With rev-vdW-DF2, we obtain for Sn2TiS3Se3 [R3, rhombohedral] (+2% [11-20] uniaxial strain) a calculated Eg of 0.0 eV.
Calculations on Ni4Pt [I4/mmm, tetragonal] (ferromagnetic) with v2-sregTM yield a total magnetic moment per atom of 0.6 μ_B/atom.
With MGGAC, we obtain for SnMgBr6 [P312, trigonal] a directionally averaged hole effective mass (harmonic mean) of 0.899 m_e.
Calculations on ordered Hf0.5Zr0.5O2 [P-4m2, tetragonal] ((001) in-plane biaxial strain of +2.4%) with r²SCAN yield an atomic volume of 12 Å³ per atom.
Calculations on Zn2HgTe3 [Cm, monoclinic] (Imm2 ordering) with HSE yield an energy relative to the ordered Cc structure of 0.577 meV/atom.
With r²SCAN, we obtain for InLaCa2Si [I4mm, tetragonal] ((001) in-plane biaxial strain of -1%) a lattice parameter along the a axis of 4.624 Å, a c-axis length of 13.69 Å, a volumetric mass density of 4.108 g/cm3, a mean nearest-neighbour (NN) spacing of 2.951 Å, a shortest center-to-vertex distance in the In coordination polyhedron of 2.614 Å and a distance from In to its farthest first-shell neighbor of 2.614 Å.
With r²SCAN, we obtain for Y2CuPSe2 [I-4m2, tetragonal] a volumetric mass density of 4.230 g/cm3, a mean nearest-neighbour (NN) spacing of 2.601 Å, a lattice parameter along the a axis of 4.385 Å, a c-axis length of 17.57 Å and an average Y-site bond length (4 nearest neighbors) of 2.720 Å.
With GGA-PBEsol, we obtain for NbAlLu2O7 [Cm, monoclinic] ((001) in-plane biaxial strain of +0.8%) an atomic volume of 14 Å³ per atom.
With MGGAC, we obtain for MnFeNi4Ga2 [P4/mmm] a total magnetic moment per atom of 1.1 μ_B/atom.
With LDA, we obtain for Hf2TiRu [P4/mmm] (remark: doubtful: it includes the strain energy of another functional's geometry) an E_f of -0.3 eV/atom.
Calculations on SbSO [I4/mmm, tetragonal] with LDA yield an atomic volume of 17 Å³ per atom.
Calculations on CdZn2Te3 [Cmc2_1, orthorhombic] with r²SCAN yield a calculated Eg of 1.6 eV.
Calculations on CuSiP2 [I-42d, tetragonal] (-3.6% [100] uniaxial strain, lateral dimensions fixed) with HSE yield a calculated Eg of 0.0 eV.
With EAM (force field), we obtain for AgAuTi2 [I4/mmm, tetragonal] a bulk modulus of 119 GPa.
Calculations on Bi2ScSb [Cmc2_1, orthorhombic] with r²SCAN yield an atomic volume of 28 Å³ per atom.
Calculations on ditantalum silicide [I4/mmm, tetragonal] with HSE yield a N(E) within ~0.2 eV of EF of 0.309 states/eV per atom, an average electron speed at the Fermi level of 7.416 10⁵ m/s, a GH of 104.8 GPa, a Young's modulus (Voigt–Reuss–Hill average) of 270.0 GPa, an elastic stiffness c11 of 325.7 GPa and an elastic stiffness c12 of 156.7 GPa.